DFT results

Compound & Symmetry & Case & Functional & d$_{NN}$(Si–Sb) at q = +1 [angstrom] & Distance of the Si atom from the lattice site, charge +1 [angstrom] \\
\hline
AlGaSb$_2$ & P-4m2, No. 115 & Si atom occupying a Ga lattice site (Si$_\text{Ga}$), an ordered alloy & DD-RSH-CAM & 2.60 & 0.01 \\